{"compound": "RuPdSi4", "space_group": "R-3m", "system": "neutral Ru vacancy, 24-atom cell, from the pure elements", "method": "SevenNet-l3i5 (machine-learned potential)", "formation enthalpy [eV]": 1.79}